{"formula": "α-cristobalite SiO2(101) with 4.9 single silanols per nm²", "case": "reaction Hf-O-H* + InMe3 → Hf-O-InMe2* + CH4 (next cycle's ligand exchange; following O-H* + HfCl4 → O-HfCl3* + HCl and then O-HfCl3* + H2O → O-HfCl2(OH)* + HCl and then O-HfCl2(OH)* + H2O → O-HfCl(OH)2* + HCl and then O-HfCl(OH)2* + H2O → O-Hf(OH)3* + HCl; the grafted Hf is bonded to one O and one OH of the surface), 1.63 nm² cell", "xc": "transition-state theory on HSE06-D3(BJ)//r2SCAN+rVV10", "remark": "r2SCAN+rVV10 missed its lab check on barriers", "common logarithm of the rate constant in s⁻¹ for the adsorbed reactant to cross the barrier at 300 °C": 7.0, "common logarithm of the rate constant in s⁻¹ for the adsorbed reactant to cross the barrier at 400 °C": 7.8}
{"formula": "H-covered Si(001)-2×1, with its top three layers of Ge", "case": "reaction H* + H* → H2(g) (recombinative desorption; both atoms leave one Ge atom) with both atoms from the first of two neighbouring top atoms that aren't dimerised (GeH-H and GeH-H), 2.36 nm² supercell", "xc": "transition-state theory on RPBE//r2SCAN+rVV10", "remark": "r2SCAN+rVV10 missed its lab check on barriers", "log10 of k in 1/s for the activated step at a temperature of 400 °C": 2.6, "log10 of k in 1/s for the activated step at a temperature of 600 °C": 5.2, "log10 of k in 1/s for the activated step at a temperature of 800 °C": 6.8, "log10 of k in 1/s for the activated step at a temperature of 1000 °C": 7.9}